DFT results

According to r2SCAN meta-GGA, Hf₅NiSn₃ (space group P6₃/mcm, No. 193) has an elongation of the equilibrium crystal habit of 1.11, an equilibrium crystal shape (ECS) flatness of 1, a proportion of the equilibrium particle surface occupied by the dominant facet type of 46.3 %, an area-weighted mean surface energy from the Wulff construction of 1.50 J/m², a formation energy of a 5 nm nanoparticle of -0.210 eV/atom and a sphericity of the Wulff shape of 0.94.
According to r2SCAN+rVV10, Mg₂ZnAs₂ (space group P3m1, No. 156) has an elongation of the equilibrium crystal habit of 1.072.
According to r2SCAN meta-GGA, SnMoO₄ (space group I4₁md, No. 109) has an elongation of the equilibrium crystal habit of 1.02, an equilibrium crystal shape (ECS) flatness of 1, a proportion of the equilibrium particle surface occupied by the dominant facet type of 62 %, an area-weighted mean surface energy from the Wulff construction of 0.87 J/m² and a formation energy of a 5 nm nanoparticle of -1.833 eV/atom.
At the r2SCAN meta-GGA level, Sc₂Mn₃Si (space group P6₃/mmc, No. 194) shows an elongation of the equilibrium crystal habit of 1, an equilibrium crystal shape (ECS) flatness of 1.019, a proportion of the equilibrium particle surface occupied by the dominant facet type of 31 %, an area-weighted mean surface energy from the Wulff construction of 1.65 J/m², a formation energy of a 5 nm nanoparticle of -0.166 eV/atom and a sphericity of the Wulff shape of 0.97.